DFT results

| Crystal | Space group | Case | Functional | IP [eV] |
|---|---|---|---|---|
| GaAlAsSb | Pmm2 | (010) surface, 6.3 Å film | r2SCAN | 4.97 |